In experiments on bulk Ag2ZnSiS4 (Pc), the optical gap is 3.28 eV. With HSE06, we obtain for the (110) surface of Ag2ZnSiS4 (Pmn21) (10.0 Å film) a calculated smallest direct gap of 3.092 eV.

Calculations on Ag4 O5 Te1 (001) (I4/m, no. 87) (7.8 Å thick) with HISS yield a calculated smallest direct gap of 2.218 eV.

With PBEsol, we obtain for a thin film exposing the (001) face of Br6 Tl2 Zr1 (roughly 12 angstroms thick, using the ordered phase's crystallographic axes, outermost bromine atoms replaced by iodine) a calculated smallest direct gap of 2.275 eV.

Calculations on Ga1 In2 P1 Sb2 (11-20) (P3m1, no. 156) (6.5 Å thick) with TASK yield a calculated smallest direct gap of 1.229 eV.